First-principles data

CHGNet 0.3.0 (machine-learned potential) gives tetragonal Hf₅N₄ (space group I4/m, #87) ((110) plane strained biaxially by -1.2%) a volume of 13 Å³/atom.

PBEsol predicts that trigonal CdF₆MnPb (space group P312, #149) has a volume of 16 Å³/atom.

r2SCAN gives monoclinic AlCu₄InS₆ (space group Cm, #8) (uniaxial strain ε = -2% along [001]) a volume of 19 Å³/atom.

r2SCAN gives In2AlAsSb2 (space group F222) (+3% uniaxial strain along [001]) a volume of 25 Å³/atom.